Calculated properties

We ran r2SCAN meta-GGA on Zn2HfO4 (space group C2/m) and found that its calculated minimum vertical gap between the valence and conduction bands is 2.78 eV. We ran r2SCAN+U on trigonal Mn₂IrO₆ (space group #162) and found that its mass density is 7.68 g/cc, its decomposition energy ΔE_d (compound minus competing phases) is 42 meV/atom and its total density of states (TDOS) at E_F is 0.17 per eV per atom. When cubic NiGe₂ (space group #225) (NM calculation) is calculated with r2SCAN meta-GGA, the mass density is 7.39 g/cc, the energy of cohesion is 4.25 eV/atom and the total density of states (TDOS) at E_F is 0.338 per eV per atom. We ran r2SCAN meta-GGA on HfTiMn2 (space group Fm-3m) and found that its average volume per atom is 16.3 Å^3/atom. When Y2ScFe6Os3B6 (space group R-3m) is calculated with r2SCAN meta-GGA, the B_0 is 164 GPa. When monoclinic YCo(BO₃)₂ (space group #13) is calculated with r2SCAN+U, the ΔE_f is -2.60 eV/atom. We ran r2SCAN meta-GGA on the (110) surface of orthorhombic Y₂CrNiSi₄ (space group #59) and found that its surface energy is 1.55 J m⁻². When monoclinic Y₃MnO₆ (space group #13) is calculated with r2SCAN+U, the calculated minimum vertical gap between the valence and conduction bands is 2.93 eV. We ran r2SCAN+rVV10 on hexagonal SnGeO (space group #186) and found that its mass density is 4.44 g/cc, its decomposition energy ΔE_d (compound minus competing phases) is 421 meV/atom, its energy of cohesion is 4.01 eV/atom and its total density of states (TDOS) at E_F is 0.10 per eV per atom. We ran r2SCAN meta-GGA on tetragonal CuGa₂PN₄ (space group #121) and found that its ΔE_f is -0.49 eV/atom. We ran r2SCAN+U on tetragonal BaVO₃ (space group #140) and found that its calculated minimum vertical gap between the valence and conduction bands is 0.40 eV. When the (0001) surface of hexagonal ordered LaBeGe₀.₅Si₀.₅ (space group #186) is calculated with DFT (PBEsol), the surface energy is 1.51 J m⁻².